Computed values

NbNiB2 (space group Pnma), Al substituting for Ni, 25% Al | r²SCAN | average DOS within approximately ±0.4 eV of the Fermi level 0.289 states/eV per atom
AuCu3 (space group I4/mmm), neutral v(Au), 32-atom cell | r2SCAN+SOC | average DOS within approximately ±0.4 eV of the Fermi level 0.296 states/eV per atom
ZrTaNi4Si4 (space group Cmmm) | GGA-PBEsol | average DOS within approximately ±0.4 eV of the Fermi level 0.573 states/eV per atom | G_Hill 86.32 GPa | modulus of elasticity (Hill average) 226.5 GPa | Γ-point frequency of the computational cell's topmost phonon branch 538.2 cm^-1 | enthalpy of mixing ΔH_mix from the I4/mmm end members TaNi2Si2 and ZrNi2Si2 5.358 meV/atom | VRH Poisson's ratio 0.312
CrMnRuSb (space group F-43m), neutral v(Mn), 32-atom cell | GGA-PBEsol (remark: doubtful) | average DOS within approximately ±0.4 eV of the Fermi level 0.437 states/eV per atom | degree of spin polarisation around E_F 71.08 % | net magnetic moment of the simulation cell (spin only) 9.087 μ_B | largest local magnetic moment (spin contribution) 3.224 μ_B
Y2Mo2O7 (space group Fd-3m), Br(O) (next to 4 Y), 1 in 28 | GGA-PBEsol | average DOS within approximately ±0.4 eV of the Fermi level 0.310 states/eV per atom | degree of spin polarisation around E_F 68.42 % | net magnetic moment of the simulation cell (spin only) 16.99 μ_B | largest local magnetic moment (spin contribution) 1.361 μ_B
ZrV2B2 (space group I4/mmm), Mo(V), 1 in 10 | r2SCAN+SOC | average DOS within approximately ±0.4 eV of the Fermi level 0.443 states/eV per atom
Ge7Si2C3 (space group Cm) | GGA-PBEsol | average DOS within approximately ±0.4 eV of the Fermi level 0.086 states/eV per atom
CaRuCoSi2 (space group I-4m2), Pt(Co), 1 in 5 | r2SCAN+rVV10 | average DOS within approximately ±0.4 eV of the Fermi level 0.439 states/eV per atom